Simulation summary

Compound; Case; Functional; Remark; Result
4H-SiC(0001), with one OH on each top Si atom; "band of the O-H stretch of hydrogen-bonded OH bonded to Si (the highest in wavenumber of 3 such; one mode per cell) at the reacting site after the step O-H* + Hf(NMe2)4 → O-Hf(NMe2)3* + HNMe2, 1.0 nm² cell"; r²SCAN+rVV10; "an idealized termination; the product may have lower forms"; "average length of the bonds undergoing the stretching vibration 0.971 Å; Cartesian interatomic force constant along the bond 45.0 eV/Å²; length of the H···O hydrogen bond 2.13 Å"
α-cristobalite SiO2(101) with 4.9 single silanols per nm²; band of the symmetric C-H stretch of CH3 bonded to Al (one mode per cell) at the reacting site after the step O-SiMe3* + AlMe2(OiPr) → O-AlMe(OiPr)* + SiMe4 (earlier: SiMe3(NMe2) binds at O-H and loses NMe2 as HNMe2), 1.6 nm² cell; r²SCAN+rVV10; the product may have lower forms; "average length of the bonds undergoing the stretching vibration 1.096 Å; Cartesian interatomic force constant along the bond 29.7 eV/Å²"
hydroxylated m-HfO2(-111) (2.3 terminal OH and 2.3 μ-OH per nm²); band of the symmetric C-H stretch of CH3 bonded to C (one mode per cell) at the reacting site after the step O-H* + AlEt3 → O-AlEt2* + C2H6, 1.3 nm² cell; rev-vdW-DF2; the product may have lower forms; average length of the bonds undergoing the stretching vibration 1.106 Å
pristine Ag(111); "band of the antisymmetric Si-C stretch of CH3 bonded to Si (mixed with the rock of CH3 bonded to Si; one mode per cell) at the reacting site after the step SiMe3(NMe2) → SiMe3* + NMe2*, 1.2 nm² cell"; DFT (PBEsol); the product may have lower forms; average length of the bonds undergoing the stretching vibration 1.896 Å
pristine Si(100) in the p(2×2) asymmetric-dimer structure; "band of the symmetric N-C stretch of CH3 bonded to N (the lower in wavenumber of 2 such; one mode per cell) at the reacting site after the step HfCp(NMe2)3 → Hf(C5H5)(NMe2)2* + NMe2*, 1.2 nm² cell"; r²SCAN+rVV10; the product may have lower forms; "average length of the bonds undergoing the stretching vibration 1.481 Å; Cartesian interatomic force constant along the bond 16.8 eV/Å²"
(0001)-oriented β-Si3N4 with 6.0 NH2 and 6.0 NH surface species per nm²; "band of the Si-N stretch of NH bonded to Hf and Si (mixed with the rock of NH2 bonded to Si; one mode per cell) at the reacting site after the step N-H* + HfCp(NMe2)3 → N-Hf(C5H5)(NMe2)2* + HNMe2, 1.5 nm² cell"; r²SCAN+rVV10; the product may have lower forms; "average length of the bonds undergoing the stretching vibration 1.729 Å; Cartesian interatomic force constant along the bond 17.1 eV/Å²; portion of the band attributable to the stated motion 39 %"
bare Mo(110); "band of the Mo-N stretch of N bonded to two C and two Mo (mixed with the skeletal bend at N bonded to two C and two Mo; one mode per cell) at the reacting site after the step NMe2* → MeN=CH2* + H* (earlier: NMe2 is adsorbed alone), 1.1 nm² cell"; r²SCAN+rVV10; the product may have lower forms; "average length of the bonds undergoing the stretching vibration 2.118 Å; Cartesian interatomic force constant along the bond 9.7 eV/Å²; portion of the band attributable to the stated motion 48 %"
pristine Ru(0001); "band of the C-H stretch of CH3 bonded to N (the 5th highest in wavenumber of 7 such; 2 modes per cell) at the reacting site after the step Ta(NMe2)5 → Ta(NMe2)4* + NMe2*, 1.0 nm² cell"; DFT (PBEsol); "another conformer than in r2SCAN+rVV10; the product may have lower forms"; average length of the bonds undergoing the stretching vibration 1.119 Å
pristine Co(0001); "band of the symmetric Co-Cl stretch of Cl bonded to three Co (mixed with the motion of the slab's own bonds; one mode per cell) at the reacting site after the step MoO2Cl2 → MoO2Cl* + Cl*, 0.8 nm² cell"; r²SCAN+rVV10; the product may have lower forms; "average length of the bonds undergoing the stretching vibration 2.333 Å; Cartesian interatomic force constant along the bond 3.6 eV/Å²; portion of the band attributable to the stated motion 61 %"
pristine W(110); "band of the C-O stretch of O bonded to C and two W (the higher in wavenumber of 2 such; one mode per cell) at the reacting site after the step Mo(CO)6 → Mo(CO)5* + CO*, 1.1 nm² cell"; r²SCAN+rVV10; the product may have lower forms; "average length of the bonds undergoing the stretching vibration 1.273 Å; Cartesian interatomic force constant along the bond 42.3 eV/Å²"
adsorbate-free AlN(10-10); "band of the antisymmetric Al-N stretch of N bonded to three Al and Hf (the 3rd highest in wavenumber of 3 such; one mode per cell) at the reacting site after the step Hf(NMe2)4 → Hf(NMe2)3* + NMe2*, 0.9 nm² cell"; DFT (PBEsol); the product may have lower forms; average length of the bonds undergoing the stretching vibration 1.921 Å
(0001) facet of hexagonal wurtzite ZnO hydroxylated to 5.6 bridging OH sites per nm²; band of the Hf-O stretch of OH bonded to Hf and Zn (one mode per cell) at the reacting site after the step O-H* + HfCl4 → O-HfCl3* + HCl, 1.1 nm² cell; rev-vdW-DF2; "the slab has an unscreened polarization field; the product may have lower forms"; average length of the bonds undergoing the stretching vibration 2.006 Å
amorphous InGaZnO4 with 6.9 OH per nm²; band of the Ga-O stretch of O bonded to Ga and Si (one mode per cell) at the reacting site after the step O-SiH3* + H2O → O-SiH2(OH)* + H2 (earlier: SiH3(NiPr2) binds at O-H and loses NiPr2 as HNiPr2), 1.2 nm² cell; r²SCAN+rVV10; "one small patch, and a learned potential made the glass; the product may have lower forms"; "average length of the bonds undergoing the stretching vibration 1.797 Å; Cartesian interatomic force constant along the bond 17.3 eV/Å²; portion of the band attributable to the stated motion 64 %"
Si0.5Ge0.5(100) surface with OH on the dimer Si and H on the dimer Ge, in a zigzag pattern along each row; "band of the Si-O stretch of OH bonded to Si (mixed with the motion of the slab's own bonds; bend of OH bonded to Si; 2 modes per cell) at the reacting site after the step O-H* + HfCl4 → O-HfCl3* + HCl, 1.2 nm² cell"; rev-vdW-DF2; "one random arrangement of the alloy; the product may have lower forms"; average length of the bonds undergoing the stretching vibration 1.669 Å
hydroxylated α-Al2O3(0001) surface with 15.3 bridging OH groups per nm²; band of the O-H stretch of OH bonded to two Al (one mode per cell) at the reacting site after the step O-SiMe3* + TiCl4 → O-TiCl3* + SiMe3Cl (earlier: SiMe3(NMe2) binds at O-H and loses NMe2 as HNMe2), 1.4 nm² cell; DFT (PBEsol); the product may have lower forms; average length of the bonds undergoing the stretching vibration 0.969 Å
TiN(111) slab with a full monolayer of NH at the lattice sites of the next N layer; "band of the antisymmetric Ti-N stretch of N bonded to Mo and three Ti (mixed with the antisymmetric Ti-N stretch of NH bonded to three Ti; Mo-Cl stretch of Cl bonded to Mo; one mode per cell) at the reacting site after the step N-H* + MoO2Cl2 → N-MoO2Cl* + HCl, 0.9 nm² cell"; r²SCAN+rVV10; "an idealized termination; the product may have lower forms"; "average length of the bonds undergoing the stretching vibration 2.105 Å; Cartesian interatomic force constant along the bond 1.3 eV/Å²"
pristine Al(111); "band of the Al-Mo stretch of Mo bonded to four Al, two Cl and O (mixed with the motion of the slab's own bonds; one mode per cell) at the reacting site after the step MoO2Cl2 → MoOCl2* + O*, 1.1 nm² cell"; DFT (PBEsol); the product may have lower forms; average length of the bonds undergoing the stretching vibration 2.599 Å
pristine Rh(111); "band of the C-C stretch of CH bonded to two C and Co (mixed with the bend of CH bonded to two C and Co; the higher in wavenumber of 2 such; 2 modes per cell) at the reacting site after the step CoCp(CO)2 → Co(C5H5)(CO)* + CO*, 1.0 nm² cell"; r²SCAN+rVV10; the product may have lower forms; "average length of the bonds undergoing the stretching vibration 1.426 Å; Cartesian interatomic force constant along the bond 27.7 eV/Å²; portion of the band attributable to the stated motion 77 %"